Task: estimate the DFT (PBEsol) result for ordered Cd0.6Hg0.4S [No. 160] (under uniaxial strain of -3% in the [0001] direction, other dimensions fixed).
Answer: lowest q = 0 optical phonon frequency ν_opt (minus sign if imaginary) 18.79 cm⁻¹

Task: estimate the DFT (r2SCAN) result for niobium tungsten oxide (NbWO5) [No. 38].
Answer: electronic density of states near the Fermi level (within about 0.2 eV) 0.516 states/eV per atom

Task: estimate the DFT (PBEsol) result for intermetallic MnPt5 [No. 65] ((010) in-plane biaxial strain of -2%).
Answer: electronic density of states near the Fermi level (within about 0.2 eV) 1.058 states/eV per atom, spin polarization P close to the Fermi level 22.46 %, largest local spin magnetic moment μ_spin 3.712 μ_B, strain energy 13.24 meV per atom and ⟨σ∥⟩ (tension positive) -7.386 GPa

Q: What does DFT (r2SCAN) give for strontium zirconium lead oxide (Sr4Zr3PbO12) [No. 229]?
A: The atomic volume is 14.4 A^3/atom.